| Compound | Symmetry | Functional | Result |
|---|---|---|---|
| tetragonal SrRuIrGe2 | I-4m2 | r2SCAN meta-GGA | Sr-4d N(E_F) per eV per Sr atom 0.33; Ru-4d N(E_F) per eV per Ru atom 0.76; Ir-5d N(E_F) per eV per Ir atom 0.33; Ge-4s N(E_F) per eV per Ge atom 0.052; Ge-4p N(E_F) per eV per Ge atom 0.23 |
| orthorhombic Sc3ZrFe | Pnma | r2SCAN meta-GGA | average Bader volume of Sc 15.1 Å3; average Bader volume of Zr 27.8 Å3; average Bader volume of Fe 31.7 Å3 |
| orthorhombic Na2Fe(HPO3)2 | Pnma | r²SCAN+U | calculated E_g^dir 3.38 eV |
| Zn3GaRhO6 | R3m | r2SCAN meta-GGA | electron effective mass m_n* (density of states) 0.34 mₑ; effective DOS N_c (T = 300 K) 5e+18 per cm³; splitting between the lowest and second-lowest conduction bands 1.25 eV; hole mass 7.2 mₑ; DOS effective mass m*_DOS (holes) 7.4 mₑ; effective density of states for holes at T = 300 K 5e+20 per cm³ |